First-principles data

Compound	Space group	System	Theory	Remark	Result
monoclinic ordered ZnS0.6Te0.4	C2, monoclinic	-3% uniaxial strain along [010]	HSE	-	theoretical smallest valence-to-conduction band gap at the same k-point 2.538 eV; total energy per atom referenced to zero strain 3.251 meV per atom; uniaxial stress (tension positive) -1.440 GPa
orthorhombic TiTaGaAl	Pmmm, orthorhombic	-	HSE	without LO-TO splitting	highest Γ-point phonon frequency 331 cm-1
hexagonal Zn2SbTe	P-6m2, hexagonal	-	MACE-MPA-0 (machine-learned potential)	without LO-TO splitting	highest Γ-point phonon frequency 123 cm-1
CrB-type CaSi	Cmcm	-	SevenNet-0 (machine-learned potential)	-	frequency of the lowest Γ-point optical mode (negative values denote imaginary frequencies) 117.3 cm-1
tetragonal Ti3In2Al	P4/mmm, tetragonal	-	GGA-PBEsol	-	formation enthalpy -0.3 eV/atom
orthorhombic TiTa2Ru	Immm, orthorhombic	-	SOGGA	-	volume per atom 16 Å³/atom
rhombohedral KNa2Cu3P2	R-3m, rhombohedral	-	r²SCAN	-	volume per atom 19 Å³/atom
trigonal HfHgSe2	P3m1, trigonal	-	GGA-PBEsol	doubtful: the gap is so narrow that the bands may be inverted	effective mass of electrons 0.27 mₑ
BaSr2O3	P-3m1	-	GGA-PBEsol	-	B_0 87 GPa
tetragonal Ba2TaSnO6	P4/mmm, tetragonal	+0.75% uniaxial strain along [110]	TM	-	volume per atom 15 Å³/atom
orthorhombic TeOF2	Pca2_1, orthorhombic	-	DD-r2SCANH+SOC	-	theoretical smallest valence-to-conduction band gap at the same k-point 5.482 eV
K4H2ClBr	P2/m	-1.5% biaxial strain in the (001) plane	r²SCAN	-	volume per atom 28 Å³/atom
tetragonal Ba3STe2	I4/mmm, tetragonal	-	GGA-PBEsol	-	frequency of the lowest Γ-point optical mode (negative values denote imaginary frequencies) 35.80 cm-1
HfAu2In	Fm-3m	-	PBEsol+SOC	doubtful	mean carrier speed at the Fermi energy 7.703 10⁵ m/s
orthorhombic La3TaO7	Cmcm, orthorhombic	on the lattice of Y3TaO7	GGA-PBEsol	-	ε(0) 20
Ba2Ga3Sn	Pmm2	-	GGA-PBEsol	-	DOS within ~0.2 eV of E_F 0.527 states/eV per atom; Voigt–Reuss–Hill shear modulus 31.79 GPa; E_Hill 76.01 GPa; orientationally averaged unscreened plasma frequency 2.590 eV; ρ × λ (directional average) 28.24 10⁻¹⁶ Ω m²; Poisson's ratio (Voigt–Reuss–Hill average) 0.196